Calculated properties

Task: estimate the r²SCAN result for YMoRu (Imma).
Answer: 4d-projected local density of states at the Fermi level per eV per yttrium atom 0.52, 4d-projected local density of states at the Fermi level per eV per molybdenum atom 0.94 and 4d-projected local density of states at the Fermi level per eV per ruthenium atom 0.87

Q: What does r²SCAN+U give for Fe2B2O5 (P-1)?
A: The stiffness coefficient c44 is 53.5 GPa, the stiffness coefficient c55 is 42.8 GPa, the stiffness coefficient c66 is 38.7 GPa, the stiffness coefficient c14 is -3.9 GPa, the stiffness coefficient c15 is 13.1 GPa and the stiffness coefficient c16 is -7.3 GPa.

Task: estimate the r²SCAN result for Pt2B (P21/c).
Answer: ΔEf -0.26 eV/atom

Q: What does r²SCAN+U shifted to the HSE06 gap give for Cr2Fe3P6TeO24 (R3)?
A: The refractive index perpendicular to the c axis at 589 nm is 1.97 and the index of refraction for c-polarized light (589 nm) is 2.02.

Q: What does r²SCAN give for CrCu3Te2S2 (Cmm2)?
A: The Drude plasma energy ħΩ_p is 1.56 eV, the RMS Fermi velocity is 2.85 ×10⁵ m/s, the figure of merit ρ0λ is 58.8 ×10⁻¹⁶ Ω m², the ωp,min is 1.36 eV, the maximum plasma frequency is 1.81 eV and the ρλ along the most favorable axis is 41.4 ×10⁻¹⁶ Ω m².

Task: estimate the r²SCAN result for TiNa3CsO4 (P-1).
Answer: average Bader volume per Cs atom 32.8 Å³, average Bader volume per Na atom 9.1 Å³, average Bader volume per Ti atom 8.4 Å³ and average Bader volume per O atom 20.0 Å³

Task: estimate the r²SCAN result for CuZrHfMg (P4mm).
Answer: D(EF) with spin-orbit interaction 0.37 per eV per atom and binding energy per atom relative to free atoms (SOC included) 4.40 eV/atom

Task: estimate the r²SCAN result for MnCaSrS3 (Cmcm).
Answer: electron effective mass mn* (density of states) 0.70 m0, Nc at 300 K 1.5e+19 cm^-3, energy offset of the next same-spin conduction band 0.34 eV, effective hole mass 3.6 m0, mdh* 5.8 m0 and valence band effective density of states Nv at 300 K 3.5e+20 cm^-3

Task: estimate the r²SCAN result for PtCu2Ag (Cmmm).
Answer: D(EF) with spin-orbit interaction 0.28 per eV per atom

Task: estimate the HSE result for VGdO3 (P-1).
Answer: size of the largest magnetic moment inside any gadolinium atomic sphere 6.83 μ_B and size of the largest magnetic moment inside any vanadium atomic sphere 1.54 μ_B

Task: estimate the r²SCAN+rVV10 result for SnTbNaCl6 (P-31c).
Answer: shortest Tb–Cl bond length 2.65 Å, shortest Na–Cl bond length 2.75 Å and shortest Sn–Cl bond length 2.84 Å

Q: What does r²SCAN give for BaZnF4 (barium zinc fluoride) (Pnma)?
A: The Pugh's ductility index (B/G) is 2.18, the longitudinal wave velocity is 4.27 km/s, the transverse wave speed cT is 2.28 km/s, the mean acoustic wave velocity is 2.54 km/s, the Debye characteristic temperature is 309 K and the κL,min is 0.82 W/m-K.

Q: What does r²SCAN+rVV10 give for C7H5NO5Pb (P21/c)?
A: The energy above the hull (EAH) is 155 meV per atom, the cohesion energy is 5.25 eV/atom, the D_calc is 3.34 g/cm^3 and the E_form (SOC) is -0.613 eV/atom.

Q: What does r²SCAN give for Cu4SrP2 (P42/mnm)?
A: The Cu 3d PDOS per atom integrated over occupied states is 9.8, the occupied Cu 3d band centre relative to EF is -3.29 eV, the P 3p PDOS per atom integrated over occupied states is 4.4 and the occupied P 3p band centre relative to EF is -3.74 eV.

Q: What does r²SCAN give for Au6Pd2Ti (C2/m)?
A: The imaginary part of the dielectric constant due to interband transitions at 0.5 eV is 65, the imaginary part of the dielectric constant due to interband transitions at 0.75 eV is 42, the imaginary part of the dielectric constant due to interband transitions at 1 eV is 35, the imaginary part of the dielectric constant due to interband transitions at 1.25 eV is 32, the imaginary part of the dielectric constant due to interband transitions at 1.5 eV is 37 and the imaginary part of the dielectric constant due to interband transitions at 2 eV is 40.

Q: What does r²SCAN give for Na2PdSe2O6 (C2/m)?
A: The volume is 15.8 A^3/atom.